DFT results

isolated neutral Te–Xe atom pair, lowest-lying state found, measured from the free-atom dissociation limit | scalar-relativistic Hartree-Fock (remark: not checked against measurements) | interaction energy (2.4 Å apart): 3.230 eV | interaction energy (2.6 Å apart): 2.259 eV | interaction energy (2.8 Å apart): 1.660 eV | interaction energy (3 Å apart): 0.987 eV | interaction energy (3.25 Å apart): 0.514 eV | interaction energy (3.5 Å apart): 0.265 eV
an isolated pair of neutral Nb and Pt atoms, lowest electronic state found, relative to the separate atoms | scalar-relativistic r2SCAN (remark: not checked against measurements) | interaction energy (0.35 Å apart): 10710.3 eV | interaction energy (0.4 Å apart): 7359.6 eV | interaction energy (0.45 Å apart): 5138.3 eV | interaction energy (0.5 Å apart): 3638.6 eV | interaction energy (0.6 Å apart): 1964.4 eV | interaction energy (0.7 Å apart): 1136.4 eV
isolated neutral Mg–As atom pair, lowest-lying state found, measured from the free-atom dissociation limit | scalar-relativistic Hartree-Fock (remark: not checked against measurements) | interaction energy (0.5 Å apart): 803.3 eV | interaction energy (0.6 Å apart): 475.2 eV | interaction energy (0.7 Å apart): 279.9 eV | interaction energy (0.8 Å apart): 166.6 eV | interaction energy (0.9 Å apart): 103.4 eV | interaction energy (1 Å apart): 67.39 eV
isolated neutral Se–Mo atom pair, lowest-lying state found, measured from the free-atom dissociation limit | scalar-relativistic LDA (remark: not checked against measurements) | interaction energy (0.3 Å apart): 8958.0 eV | interaction energy (0.35 Å apart): 5983.6 eV | interaction energy (0.4 Å apart): 4157.8 eV | interaction energy (0.45 Å apart): 3015.8 eV | interaction energy (0.5 Å apart): 2187.8 eV | interaction energy (0.6 Å apart): 1156.9 eV
isolated neutral Ru–W atom pair, lowest-lying state found, measured from the free-atom dissociation limit | scalar-relativistic PBE0 (remark: not checked against measurements) | interaction energy (0.8 Å apart): 636.0 eV | interaction energy (0.9 Å apart): 371.7 eV | interaction energy (1 Å apart): 219.5 eV
isolated neutral N–Y atom pair, lowest-lying state found, measured from the free-atom dissociation limit | scalar-relativistic Hartree-Fock (remark: not checked against measurements) | interaction energy (0.45 Å apart): 798.1 eV | interaction energy (0.5 Å apart): 594.6 eV | interaction energy (0.6 Å apart): 348.0 eV | interaction energy (0.7 Å apart): 207.1 eV | interaction energy (0.8 Å apart): 122.2 eV | interaction energy (0.9 Å apart): 71.24 eV
isolated neutral S–Co atom pair, lowest-lying state found, measured from the free-atom dissociation limit | scalar-relativistic MP2 (remark: not checked against measurements; less sure, as one determinant describes the pair poorly) | interaction energy (0.35 Å apart): 2293.6 eV | interaction energy (1.8 Å apart): -2.109 eV
an isolated pair of neutral Nb and Tl atoms, lowest electronic state found, relative to the separate atoms | scalar-relativistic PBE0 (remark: not checked against measurements) | interaction energy (0.35 Å apart): 11089.4 eV | interaction energy (0.4 Å apart): 7631.6 eV | interaction energy (0.45 Å apart): 5332.3 eV | interaction energy (0.5 Å apart): 3808.7 eV | interaction energy (0.6 Å apart): 2095.6 eV | interaction energy (0.7 Å apart): 1226.9 eV
isolated neutral Br–Zr atom pair, lowest-lying state found, measured from the free-atom dissociation limit | scalar-relativistic CCSD(T) (remark: not checked against measurements; less sure, as one determinant describes the pair poorly) | interaction energy (2 Å apart): -1.573 eV | interaction energy (2.2 Å apart): -3.506 eV
isolated neutral He–Hg atom pair, lowest-lying state found, measured from the free-atom dissociation limit | scalar-relativistic MP2 (remark: not checked against measurements) | interaction energy (1.4 Å apart): 5.943 eV | interaction energy (1.5 Å apart): 4.309 eV | interaction energy (1.6 Å apart): 3.157 eV | interaction energy (1.8 Å apart): 1.722 eV | interaction energy (2 Å apart): 0.942 eV | interaction energy (2.2 Å apart): 0.508 eV
isolated neutral Cd–Au atom pair, lowest-lying state found, measured from the free-atom dissociation limit | scalar-relativistic r2SCAN (remark: not checked against measurements) | interaction energy (1.5 Å apart): 36.00 eV | interaction energy (1.6 Å apart): 22.75 eV | interaction energy (1.8 Å apart): 8.289 eV | interaction energy (2 Å apart): 2.157 eV | interaction energy (2.2 Å apart): -0.287 eV | interaction energy (2.4 Å apart): -1.110 eV
an isolated pair of neutral Ge and Bi atoms, lowest electronic state found, relative to the separate atoms | scalar-relativistic r2SCAN (remark: not checked against measurements) | interaction energy (0.8 Å apart): 594.2 eV | interaction energy (0.9 Å apart): 364.2 eV | interaction energy (1 Å apart): 225.3 eV